| Formula | Space group | System | Functional | Remark | e²qQ/h (⁹¹Zr) [MHz] |
|---|---|---|---|---|---|
| HfZrO4 | Pc | F on O's site next to Y on Hf's site, polar orthorhombic phase, Hf and Zr in alternate (001) planes, charge -1, spin 1/2, on the O site with 1 Hf and 2 Zr at a mean 2.11 Å, about C1 symmetry, nucleus: Zr with 7 O at 2.07 to 2.21 Å, 3.31 Å from the atom with the most spin | DD-PBE0 on HSE06 geometries | not checked against measurements; this charge is never the stable one | 12.5 |
| m-ZrO2 | - | hafnium–chlorine complex (HfZr–ClO), charge 0, spin 1/2, on the O site with 3 Zr at a mean 2.09 Å, about C1 symmetry, nucleus: Zr with 7 O at 2.06 to 2.30 Å, 3.3 Å from the atom with the most spin | r2SCAN on HSE06 geometries | not checked against measurements | -20.5 |
| α-quartz SiO2 | - | sodium–zirconium complex (Na_i–Zr_Si), charge 0, spin 1/2, about C1 symmetry, nucleus: Zr with 4 O at 1.97 to 2.06 Å, part of the defect and with the most spin | PBEsol on HSE06 geometries | not checked against measurements; this charge is never the stable one | 69.5 |